Simulation summary

formula & case & theory & remark & result \\
\hline
elementary step CH$_3$CHCH$_2$* + * → CH$_3$CHCH* + H* on Ru(10$\bar{1}$1) & - & r²SCAN+rVV10//rev-vdW-DF2 & not checked against measurements & reaction energy relative to isolated adsorbed species, without coadsorbate interactions -0.41 eV \\
amorphous TiO$_2$ with 4.1 OH/nm² & reaction MoCl5 → MoCl4* + Cl* at a full inhibitor layer of (dimethylamino)trimethylsilane (bound by SiMe3(NMe2) + H* → SiC3H9* + C2H7N; 3.4 per nm²), less one molecule per cell,, slab cell with a surface area of 1.46 nm² & rev-vdW-DF2//r²SCAN+rVV10 & not checked against measurements; a product has no bond to the surface, and might desorb; one patch of a glass that a learned potential made & ΔE$_{rxn}$ (separated reactants → adsorbed products) -1.05 eV \\
elementary step SiHI$_2$* → SiI$_2$* + H* over the silicon-terminated (021) facet of C49-phase TiSi$_2$ (axis convention a < c < b) & - & RPBE//rev-vdW-DF2 & not checked against measurements; the surface itself rearranges; an adsorbate has partly split & reaction energy relative to isolated adsorbed species, without coadsorbate interactions -0.46 eV \\
the reaction CH3C(CH)CH2* → CH3C(CH)CH* + H* on Si-terminated hexagonal MoSi2(10-11) & - & rev-vdW-DF2 & not checked against measurements & reaction energy relative to isolated adsorbed species, without coadsorbate interactions -0.48 eV \\
elementary step SiI(CH$_3$)$_3$* + * → Si(CH$_3$)$_3$* + I* on Mo(110) & - & rev-vdW-DF2 & not checked against measurements & reaction energy relative to isolated adsorbed species, without coadsorbate interactions -1.82 eV \\
Cu$_2$O(100) surface bearing 5.6 bridging OH groups per nm², representing the native oxide of copper & reaction O-H* + HfCpCl3 → O-Hf(C5H5)Cl2* + HCl (HfCpCl3 = trichloro(cyclopentadienyl)hafnium), slab cell with a surface area of 1.43 nm² & optB88-vdW//r²SCAN+rVV10 & not checked against measurements & ΔE$_{rxn}$ (separated reactants → adsorbed products) -0.86 eV; reaction energy to the fully separated products, referenced to the separated reactants -0.66 eV; E$_{des}$ of the gaseous product 0.20 eV \\
reaction Ir(cyclo[C(CHCH3)CHCHCHCH])* → Ir* + cyclo[C(CHCH3)CHCHCHCH]* on Ir(111) precovered with 5.8 O per nm² & lateral cell area: 1.03 nm² & r²SCAN+rVV10//rev-vdW-DF2 & this method puts whole depositions too far uphill & reaction energy relative to isolated adsorbed species, without coadsorbate interactions -0.32 eV \\
decomposition of chemisorbed or physisorbed Rh(CH$_2$CHCH$_2$)$_3$ to surface-bound Rh(CH$_2$CHCH$_2$)$_2$(CH$_2$CHCH) and H on Al/Rh-terminated RhAl(110) & - & optB88-vdW//rev-vdW-DF2 & this method puts whole depositions too far uphill & reaction energy relative to isolated adsorbed species, without coadsorbate interactions -1.44 eV \\
the reaction CH3CN* → CH3C* + N* on Al/Ni-terminated NiAl(110) & - & rev-vdW-DF2 & not checked against measurements & reaction energy relative to isolated adsorbed species, without coadsorbate interactions 0.23 eV \\
a-SiO$_2$ with 4.1 F/nm² & reaction BuSH → SBu* + H* (by S-H scission, opening one of the surface's Si-O bonds; BuSH = butanethiol), slab cell with a surface area of 1.45 nm² & ωB97M-V//r²SCAN+rVV10 & not checked against measurements; one patch of a glass that a learned potential made; the slab has a lower form & ΔE$_{rxn}$ (separated reactants → adsorbed products) -0.20 eV \\
bare IrO2(110) & etch step XeF2(g) → F (on 1 Ir) + XeF (near the surface, with no covalent bond to it) (XeF2 breaking its Xe-F bond), 1.20 nm² cell & rev-vdW-DF2//r²SCAN+rVV10 & not checked against measurements; its electronic state is in doubt & reaction energy referenced to the separated reactants -2.61 eV \\
reaction AlH2(Cp)* → AlH2* + (Cp)* on Al-terminated RuAl(100) & - & RPBE//rev-vdW-DF2 & this method puts whole depositions too far uphill & reaction energy relative to isolated adsorbed species, without coadsorbate interactions 0.14 eV \\
clean W(110) surface & reaction LaCp3 → La(C5H5)2* + C5H5* (LaCp3 = tris(cyclopentadienyl)lanthanum), slab cell with a surface area of 1.13 nm² & rev-vdW-DF2//r²SCAN+rVV10 & not checked against measurements & ΔE$_{rxn}$ (separated reactants → adsorbed products) -3.06 eV \\
amorphous-phase AlN & reaction Al-N + NH3 → Al-NH2 + H-N of one molecule with one Al-N bond, at one 2.06 Å bond picked as typical, with the attacked Al bonded to 4 N, and the leaving N to 5 Al at angles of 90°, 96°, 110° and 154° to the bond & r²SCAN+rVV10 & this method missed its lab check on reaction energies; a learned potential made the glass; other bonds change too; the search is unsure in glasses with a metal; the molecule falls apart with no barrier; includes a lasting rearrangement of the glass & Δ$_r$E relative to the infinitely separated molecule and glass, negative if exoergic 3.01 eV \\
PH* + * → H* + P* on Rh(211), with * a surface site & - & rev-vdW-DF2 & not checked against measurements & reaction energy relative to isolated adsorbed species, without coadsorbate interactions -0.55 eV \\
the reaction Ru(chd)(CO)2* → Ru(chd)(CO)* + CO* on Ru/Si-terminated CsCl-type RuSi(110) & chd: 1,3-cyclohexadiene & RPBE//rev-vdW-DF2 & this method puts whole depositions too far uphill & reaction energy relative to isolated adsorbed species, without coadsorbate interactions -0.69 eV \\
hydrogenated amorphous silicon carbon nitride (SiCN:H) with 39 at.% H (model composition Si$_{36}$N$_{22}$C$_{28}$H$_{54}$) & reaction Si-CH3 + HCl → Si-Cl + CH4 of one molecule with one Si-CH3 bond, at one 1.87 Å bond picked for a low transition state and for a low product, with the attacked Si bonded to 2 N and 2 C, and the leaving C to 3 H and 1 Si at angles of 110°, 111° and 113° to the bond & PBE0-D3(BJ) on r²SCAN+rVV10 geometries & the same calculation in r2SCAN+rVV10 missed its lab check on reaction energies; the glass is a bond-switching model & energy change on reaction (starting from the free gas and the empty glass, by-product lost to the gas phase, negative if energetically favoured) -1.30 eV \\
cyclo[C(CH$_2$CH$_3$)(SiI$_2$)CHCHCHCH]* -> cyclo[C(CH$_2$CH$_3$)(SiI)CHCHCHCH]* + I* on Si-terminated CoSi$_2$(111) & - & RPBE//rev-vdW-DF2 & not checked against measurements & reaction energy relative to isolated adsorbed species, without coadsorbate interactions -0.50 eV \\
amorphous Al$_2$O$_3$ with 7.2 OH/nm² & reaction O-H* + SiMe2(nOct)(NMe2) → O-SiMe2(nOct)* + HNMe2 (SiMe2(nOct)(NMe2) = (dimethylamino)dimethyl(octyl)silane), slab cell with a surface area of 2.22 nm² & optB88-vdW//r²SCAN+rVV10 & not checked against measurements; one patch of a glass that a learned potential made; the slab has a lower form & ΔE$_{rxn}$ (separated reactants → adsorbed products) -1.85 eV; reaction energy to the fully separated products, referenced to the separated reactants -1.25 eV; reaction energy including product desorption, relative to the separated reactants, with the surface annealed -1.47 eV; E$_{des}$ of the gaseous product 0.60 eV \\
hydroxylated monoclinic ZrO2(-111), with 4.5 bridging OH per nm², carrying the product of O-H* + Ru(EtCp)2 → O-Ru(EtCp)* + EtCpH & reaction Ru(EtCp)* + H2 → RuH* + EtCpH, slab cell with a surface area of 1.33 nm² & HSE06-D3(BJ)//r²SCAN+rVV10 & not checked against measurements; the precursor's own reaction is doubtful & ΔE$_{rxn}$ (separated reactants → adsorbed products) -0.20 eV; reaction energy to the fully separated products, referenced to the separated reactants 2.67 eV; E$_{des}$ of the gaseous product 2.87 eV \\
amorphous Si$_3$N$_4$, surface groups: 4.3 NH$_2$/nm² + 4.3 NH/nm² & reaction C6H4N3* + H* → benzotriazole at a full inhibitor layer of benzotriazole (bound by benzotriazole + NH2* → C6H4N3* + NH3; 3.4 per nm²), slab cell with a surface area of 1.16 nm² & ωB97M-V//r²SCAN+rVV10 & r2SCAN+rVV10 missed its lab check on layers' densities and losses; its edge-sharing tetrahedra may be unusually reactive; one patch of a glass that a learned potential made; the slab has a lower form & reaction energy to the adsorbed products 3.38 eV; overall reaction energy to the desorbed, non-interacting products 3.90 eV; E$_{des}$ of the gaseous product 0.53 eV \\
TaBr$_2$(ads) → TaBr(ads) + Br(ads) on ε-TaN(10$\bar{1}$1) (N termination) & - & r²SCAN+rVV10//rev-vdW-DF2 & this method puts whole depositions too far uphill & reaction energy relative to isolated adsorbed species, without coadsorbate interactions -0.39 eV \\
conversion of adsorbed Co(tmeda)Cl$_2$ and adsorbed Al(C$_2$H$_5$)$_2$ to adsorbed Co(tmeda)Cl and adsorbed Al(C$_2$H$_5$)$_2$Cl on the Al/Co termination of CoAl(110) & tmeda: tetramethylethylenediamine & optB88-vdW//rev-vdW-DF2 & this method puts whole depositions too far uphill & reaction energy relative to isolated adsorbed species, without coadsorbate interactions -0.73 eV \\
amorphous HfO$_2$ with 6.7 OH/nm² & reaction C6H6N* + H* → aniline at a full inhibitor layer of aniline (bound by aniline + OH* → C6H6N* + H2O; 4.2 per nm²), slab cell with a surface area of 1.19 nm² & HSE06-D3(BJ)//r²SCAN+rVV10 & r2SCAN+rVV10 missed its lab check on layers' densities and losses; one patch of a glass that a learned potential made & reaction energy to the adsorbed products -0.35 eV \\